Simulation summary

[r2SCAN] Al18 Bi1 Mn8 Ni9 (space group C2/m, #12): volume = 13 Å³ per atom